Within GGA-PBEsol, MgZrAuAg in F-43m is found to have a mean density of states in a window of roughly ±0.2 eV centred on E$_F$ of 0.447 states/eV per atom, an average v$_F$ of 5.037 10⁵ m/s, a Hill shear modulus of 38.75 GPa, an E$_{VRH}$ of 104.8 GPa, an elastic constant C$_{11}$ of 144.2 GPa and an elastic constant C$_{12}$ of 104.4 GPa.

Sc$_2$HfCu in P4/mmm was studied in HSE, where its mean density of states in a window of roughly ±0.2 eV centred on E$_F$ equals 0.897 states/eV per atom, its average v$_F$ equals 3.006 10⁵ m/s, its Hill shear modulus equals 41.06 GPa, its E$_{VRH}$ equals 105.5 GPa, its elastic constant C$_{11}$ equals 145.8 GPa and its elastic constant C$_{12}$ equals 39.34 GPa.

Ca$_2$Rh$_3$Ni in R-3m (+2% uniaxial strain along [1-100]) was studied in WC, where its mean density of states in a window of roughly ±0.2 eV centred on E$_F$ equals 0.918 states/eV per atom.

FeNbF$_6$ in Fm-3m was studied in LDA, where its mean density of states in a window of roughly ±0.2 eV centred on E$_F$ equals 0.579 states/eV per atom, its spin polarization near E$_F$ equals -100 % and its largest on-site spin moment equals 3.515 μ_B.

TiAl$_2$ in Cmcm was studied in LDA (VWN), where its mean density of states in a window of roughly ±0.2 eV centred on E$_F$ equals 0.744 states/eV per atom.

VRh2Pt in P4/mmm was studied in r²SCAN (remark: doubtful: the average over energy may be far from the value at the Fermi level itself, and can even change the other way), where its mean density of states in a window of roughly ±0.2 eV centred on E$_F$ equals 0.896 states/eV per atom.

Ti$_2$GaN in R-3m (+2.25% shear strain between [1-100] and [0001]) was studied in HSE, where its mean density of states in a window of roughly ±0.2 eV centred on E$_F$ equals 0.290 states/eV per atom, its average v$_F$ equals 4.320 10⁵ m/s, its total energy per atom referenced to zero strain equals 2.105 meV atom⁻¹ and its τ equals 2.362 GPa.

Within HSE, Sc$_2$RhZn in P4/mmm is found to have a mean density of states in a window of roughly ±0.2 eV centred on E$_F$ of 0.299 states/eV per atom.